Computed values

When Mg4WRh5 in P4/mmm is calculated with r2SCAN, the unscreened Drude plasma energy is 5.13 eV, the smallest eigenvalue of the unscreened plasma frequency tensor is 3.65 eV, the position of the lowest plasmon resonance is 14.36 eV, the plasmonic figure of merit −ε′/ε″ at 633 nm is 0.37, the solar absorptance α_s (opaque) is 36 % and the light transmittance τ_v of a 10 nm layer is 28 %.
When La2PtAl in Amm2 is calculated with r2SCAN, the unscreened Drude plasma energy is 3.02 eV, the smallest eigenvalue of the unscreened plasma frequency tensor is 2.62 eV, the position of the lowest plasmon resonance is 11.24 eV, the plasmonic figure of merit −ε′/ε″ at 633 nm is 0.33, the solar absorptance α_s (opaque) is 41 % and the light transmittance τ_v of a 10 nm layer is 28 %.
We ran r2SCAN on ordered Mg0.2Zn0.8Pt in No. 123 and found that its unscreened Drude plasma energy is 6.78 eV, its position of the lowest plasmon resonance is 14.72 eV, its plasmonic figure of merit −ε′/ε″ at 633 nm is 0.41, its solar absorptance α_s (opaque) is 34 %, its light transmittance τ_v of a 10 nm layer is 30 % and its hyperbolic bandwidth is 0.00 eV.
When Pd12AuB4 in No. 204 is calculated with r2SCAN, the unscreened Drude plasma energy is 3.71 eV, the plasmonic figure of merit −ε′/ε″ at 633 nm is 0.14, the solar absorptance α_s (opaque) is 42 %, the light transmittance τ_v of a 10 nm layer is 25 % and the ⟨ε_2^inter⟩ (800–2500 nm) is 29.
We ran r2SCAN on BaNi2Ge in No. 59 and found that its unscreened Drude plasma energy is 3.49 eV, its smallest eigenvalue of the unscreened plasma frequency tensor is 1.37 eV, its position of the lowest plasmon resonance is 11.43 eV, its plasmonic figure of merit −ε′/ε″ at 633 nm is 0.11, its solar absorptance α_s (opaque) is 47 % and its light transmittance τ_v of a 10 nm layer is 35 %.
When Ba2Au3AlSn4 in No. 115 is calculated with r2SCAN, the unscreened Drude plasma energy is 4.21 eV, the smallest eigenvalue of the unscreened plasma frequency tensor is 2.59 eV, the position of the lowest plasmon resonance is 11.50 eV, the solar absorptance α_s (opaque) is 42 %, the light transmittance τ_v of a 10 nm layer is 24 % and the hyperbolic bandwidth is 0.00 eV.
When Mg2IrGa6 in No. 164 is calculated with r2SCAN, the unscreened Drude plasma energy is 4.91 eV, the smallest eigenvalue of the unscreened plasma frequency tensor is 4.26 eV, the position of the lowest plasmon resonance is 14.90 eV, the plasmonic figure of merit −ε′/ε″ at 633 nm is 0.28, the solar absorptance α_s (opaque) is 35 % and the light transmittance τ_v of a 10 nm layer is 18 %.
When LaPtAl2 in No. 63 is calculated with r2SCAN, the unscreened Drude plasma energy is 3.74 eV, the smallest eigenvalue of the unscreened plasma frequency tensor is 3.27 eV, the position of the lowest plasmon resonance is 13.95 eV, the plasmonic figure of merit −ε′/ε″ at 633 nm is 0.11, the solar absorptance α_s (opaque) is 44 % and the light transmittance τ_v of a 10 nm layer is 25 %.
When Sr2Ge3 in Cmcm is calculated with r2SCAN, the unscreened Drude plasma energy is 3.31 eV, the smallest eigenvalue of the unscreened plasma frequency tensor is 1.96 eV, the position of the lowest plasmon resonance is 12.67 eV, the plasmonic figure of merit −ε′/ε″ at 633 nm is 0.09, the solar absorptance α_s (opaque) is 53 % and the light transmittance τ_v of a 10 nm layer is 43 %.
When BaCu2Sn in No. 194 is calculated with r2SCAN, the unscreened Drude plasma energy is 3.99 eV, the smallest eigenvalue of the unscreened plasma frequency tensor is 2.65 eV, the position of the lowest plasmon resonance is 10.41 eV, the plasmonic figure of merit −ε′/ε″ at 633 nm is 0.22, the solar absorptance α_s (opaque) is 48 % and the light transmittance τ_v of a 10 nm layer is 37 %.
When Dy2Cu12Ga5 in R-3m is calculated with r2SCAN, the unscreened Drude plasma energy is 4.18 eV, the smallest eigenvalue of the unscreened plasma frequency tensor is 3.87 eV, the position of the lowest plasmon resonance is 14.30 eV, the plasmonic figure of merit −ε′/ε″ at 633 nm is 0.87, the solar absorptance α_s (opaque) is 30 % and the light transmittance τ_v of a 10 nm layer is 32 %.
We ran r2SCAN on LaMgGe in P4/nmm and found that its unscreened Drude plasma energy is 2.04 eV, its smallest eigenvalue of the unscreened plasma frequency tensor is 1.98 eV, its position of the lowest plasmon resonance is 13.21 eV, its solar absorptance α_s (opaque) is 52 %, its light transmittance τ_v of a 10 nm layer is 18 % and its hyperbolic bandwidth is 0.00 eV.
When CuZnGa in F-43m is calculated with r2SCAN, the unscreened Drude plasma energy is 9.52 eV, the position of the lowest plasmon resonance is 13.29 eV, the plasmonic figure of merit −ε′/ε″ at 633 nm is 2.1, the solar absorptance α_s (opaque) is 17 %, the light transmittance τ_v of a 10 nm layer is 31 % and the ⟨ε_2^inter⟩ (800–2500 nm) is 25.
When Y4Mg3Cu2 in No. 12 is calculated with r2SCAN, the unscreened Drude plasma energy is 2.34 eV, the smallest eigenvalue of the unscreened plasma frequency tensor is 2.07 eV, the position of the lowest plasmon resonance is 11.76 eV, the plasmonic figure of merit −ε′/ε″ at 633 nm is 0.29, the solar absorptance α_s (opaque) is 42 % and the light transmittance τ_v of a 10 nm layer is 32 %.
We ran r2SCAN on Fe2RuGa in No. 216 and found that its unscreened Drude plasma energy is 4.65 eV, its position of the lowest plasmon resonance is 9.38 eV, its solar absorptance α_s (opaque) is 43 %, its light transmittance τ_v of a 10 nm layer is 16 % and its ⟨ε_2^inter⟩ (800–2500 nm) is 23.
We ran r2SCAN on Sr2Ag6Sn in No. 164 and found that its unscreened Drude plasma energy is 4.02 eV, its smallest eigenvalue of the unscreened plasma frequency tensor is 3.83 eV, its position of the lowest plasmon resonance is 8.41 eV, its plasmonic figure of merit −ε′/ε″ at 633 nm is 0.75, its solar absorptance α_s (opaque) is 30 % and its light transmittance τ_v of a 10 nm layer is 31 %.
We ran r2SCAN on CuAl in No. 51 and found that its unscreened Drude plasma energy is 5.73 eV, its smallest eigenvalue of the unscreened plasma frequency tensor is 5.49 eV, its plasmonic figure of merit −ε′/ε″ at 633 nm is 0.12, its solar absorptance α_s (opaque) is 30 %, its light transmittance τ_v of a 10 nm layer is 9 % and its hyperbolic bandwidth is 0.00 eV.
When MgBi2 in No. 12 is calculated with r2SCAN+rVV10, the unscreened Drude plasma energy is 6.53 eV, the smallest eigenvalue of the unscreened plasma frequency tensor is 4.65 eV, the position of the lowest plasmon resonance is 12.85 eV, the plasmonic figure of merit −ε′/ε″ at 633 nm is 0.50, the solar absorptance α_s (opaque) is 31 % and the light transmittance τ_v of a 10 nm layer is 25 %.
When YPd4Zn8 in No. 139 is calculated with r2SCAN, the unscreened Drude plasma energy is 5.53 eV, the smallest eigenvalue of the unscreened plasma frequency tensor is 4.12 eV, the position of the lowest plasmon resonance is 12.64 eV, the plasmonic figure of merit −ε′/ε″ at 633 nm is 1.1, the solar absorptance α_s (opaque) is 29 % and the light transmittance τ_v of a 10 nm layer is 40 %.
We ran r2SCAN on Y6Si2AsS3 in C2/m and found that its unscreened Drude plasma energy is 3.32 eV, its smallest eigenvalue of the unscreened plasma frequency tensor is 3.21 eV, its position of the lowest plasmon resonance is 16.52 eV, its solar absorptance α_s (opaque) is 63 %, its light transmittance τ_v of a 10 nm layer is 45 % and its hyperbolic bandwidth is 0.00 eV.
We ran r2SCAN on LaMg3Ni2 in C2/m and found that its unscreened Drude plasma energy is 3.54 eV, its smallest eigenvalue of the unscreened plasma frequency tensor is 3.15 eV, its position of the lowest plasmon resonance is 11.76 eV, its plasmonic figure of merit −ε′/ε″ at 633 nm is 0.34, its solar absorptance α_s (opaque) is 33 % and its light transmittance τ_v of a 10 nm layer is 24 %.
When Y4NiPd in No. 15 is calculated with r2SCAN, the unscreened Drude plasma energy is 2.19 eV, the smallest eigenvalue of the unscreened plasma frequency tensor is 1.88 eV, the position of the lowest plasmon resonance is 11.76 eV, the plasmonic figure of merit −ε′/ε″ at 633 nm is 0.20, the solar absorptance α_s (opaque) is 43 % and the light transmittance τ_v of a 10 nm layer is 35 %.
We ran r2SCAN on Y6InP2S3 in No. 12 and found that its unscreened Drude plasma energy is 3.18 eV, its smallest eigenvalue of the unscreened plasma frequency tensor is 2.99 eV, its position of the lowest plasmon resonance is 16.43 eV, its solar absorptance α_s (opaque) is 58 %, its light transmittance τ_v of a 10 nm layer is 52 % and its hyperbolic bandwidth is 0.00 eV.
We ran r2SCAN on CaZn6Ge2 in P4/mmm and found that its unscreened Drude plasma energy is 6.16 eV, its smallest eigenvalue of the unscreened plasma frequency tensor is 5.91 eV, its position of the lowest plasmon resonance is 13.32 eV, its plasmonic figure of merit −ε′/ε″ at 633 nm is 0.20, its solar absorptance α_s (opaque) is 35 % and its light transmittance τ_v of a 10 nm layer is 17 %.
When VRuRhGe in No. 119 is calculated with r2SCAN, the unscreened Drude plasma energy is 3.50 eV, the smallest eigenvalue of the unscreened plasma frequency tensor is 2.23 eV, the position of the lowest plasmon resonance is 22.45 eV, the solar absorptance α_s (opaque) is 42 %, the light transmittance τ_v of a 10 nm layer is 11 % and the hyperbolic bandwidth is 0.00 eV.
When AuRhTe4 in No. 12 is calculated with r2SCAN+rVV10, the unscreened Drude plasma energy is 3.88 eV, the smallest eigenvalue of the unscreened plasma frequency tensor is 2.19 eV, the position of the lowest plasmon resonance is 17.72 eV, the plasmonic figure of merit −ε′/ε″ at 633 nm is 0.30, the solar absorptance α_s (opaque) is 36 % and the light transmittance τ_v of a 10 nm layer is 19 %.
When Ba2Ga2Ge2P in No. 12 is calculated with r2SCAN, the unscreened Drude plasma energy is 2.98 eV, the smallest eigenvalue of the unscreened plasma frequency tensor is 1.28 eV, the position of the lowest plasmon resonance is 11.97 eV, the solar absorptance α_s (opaque) is 49 %, the light transmittance τ_v of a 10 nm layer is 25 % and the hyperbolic bandwidth is 0.19 eV.
When YAgAu2 in Fm-3m is calculated with r2SCAN, the unscreened Drude plasma energy is 6.39 eV, the position of the lowest plasmon resonance is 7.35 eV, the plasmonic figure of merit −ε′/ε″ at 633 nm is 2.1, the solar absorptance α_s (opaque) is 25 %, the light transmittance τ_v of a 10 nm layer is 48 % and the ⟨ε_2^inter⟩ (800–2500 nm) is 38.
When SrNiGa in No. 12 is calculated with r2SCAN, the unscreened Drude plasma energy is 3.78 eV, the smallest eigenvalue of the unscreened plasma frequency tensor is 2.62 eV, the position of the lowest plasmon resonance is 11.80 eV, the plasmonic figure of merit −ε′/ε″ at 633 nm is 0.30, the solar absorptance α_s (opaque) is 39 % and the light transmittance τ_v of a 10 nm layer is 34 %.
When Pd5In2Ga in No. 55 is calculated with r2SCAN, the unscreened Drude plasma energy is 3.98 eV, the smallest eigenvalue of the unscreened plasma frequency tensor is 3.76 eV, the plasmonic figure of merit −ε′/ε″ at 633 nm is 0.59, the solar absorptance α_s (opaque) is 35 %, the light transmittance τ_v of a 10 nm layer is 32 % and the hyperbolic bandwidth is 0.00 eV.
When Fe2NbAl in P4/mmm is calculated with r2SCAN, the unscreened Drude plasma energy is 2.86 eV, the smallest eigenvalue of the unscreened plasma frequency tensor is 2.72 eV, the position of the lowest plasmon resonance is 19.56 eV, the solar absorptance α_s (opaque) is 42 %, the light transmittance τ_v of a 10 nm layer is 16 % and the hyperbolic bandwidth is 0.00 eV.
When YWC2 in No. 62 is calculated with r2SCAN, the unscreened Drude plasma energy is 3.23 eV, the smallest eigenvalue of the unscreened plasma frequency tensor is 2.39 eV, the solar absorptance α_s (opaque) is 50 %, the light transmittance τ_v of a 10 nm layer is 27 % and the ⟨ε_2^inter⟩ (800–2500 nm) is 25.